Computed values

In experiments on Li2O (Fm-3m), the band gap is 8.0 eV (single crystal). When Li2O in P-3 is calculated with HSE06, the theoretical band gap is 6.62 eV.
When AlAsO4 in P3121 is calculated with HSE06, the theoretical band gap is 6.32 eV.
When KMn4As3 in P4/mmm is calculated with HSE06, the theoretical band gap is 1.21 eV.
When GaBa2O3 in P21 is calculated with r2SCAN, the theoretical band gap is 2.03 eV.
When Ru3YP4 in P21/m (nonmagnetic calculation) is calculated with r2SCAN+rVV10, the theoretical band gap is 0.00 eV.
We ran HSE06 on Ru2Al2CaSr3O12 in P42/nnm and found that its theoretical band gap is 1.88 eV.
We ran r2SCAN on Au2LaO in P4/nmm and found that its theoretical band gap is 0.00 eV.
We ran HSE06 on K14LaTcSi4O20 in I-4 and found that its theoretical band gap is 1.03 eV.